DFT results

| formula | case | method | mean displacement of the anions along the polar axis from the cubic fluorite positions [Å] |
|---|---|---|---|
| polar orthorhombic (Pca21) ZrO2 with N on 1.56% of the anion sites and F on 1.56% of the anion sites | fully relaxed Zr32O62NF supercell | r2SCAN+rVV10 | 0.285 |